First-principles data

formula & system & theory & remark & initial-state Ga 1s binding-energy shift (relative to its element's mean in the defect-free film) [eV] & initial-state Ga 1s binding-energy shift (relative to the same atom without the defect) [eV] \\
\hline
low-density a-InGaZnO$_4$ model with ρ = 5.53 g·cm⁻³ & Ga atom (neighbours O at 1.83, 1.87 and 1.88 Å; H at 1.62 Å; nearest metal Ga at 2.97 Å; 1.62 Å from the defect) at an O vacancy holding one H (charge -1; as H on metal; the missing O was bonded to 1 In, 1 Ga and 2 Zn; nearest metals Ga at 1.9 Å, Zn at 2.0 Å, In at 2.2 Å, Zn at 2.7 Å and Ga at 3.5 Å) & r2SCAN meta-GGA & not checked against measurements; a learned potential made the glass; it may ionize in a larger cell; metals trap two of the electrons, and in HSE06 such forms are almost never as stable as charge +1; without the cell's charged background, about 0.2 eV higher per unit of positive charge; with the core hole its sign may differ & 0.47 & 0.45 \\